a gallium dangling bond back-bonded to three N atoms with an H atom added, near the interface of Si$_3$N$_4$ on the polar faces of Al$_{0.25}$Ga$_{0.75}$N (0.6 Å inside Al$_{0.25}$Ga$_{0.75}$N from interface 1, where its (0001) metal face meets Si$_3$N$_4$) was studied in HSE06 (remark: one site in one model; a lower structure may be missing; not checked against measurements), where its energy to release H into an interstitial site 5.8 Å into Al$_{0.25}$Ga$_{0.75}$N, Fermi level mid-gap in Al$_{0.25}$Ga$_{0.75}$N equals 0.29 eV.